First-principles data

[PBE] CsTlPo4 (No. 123): mean atomic volume = 45.3 Å^3/atom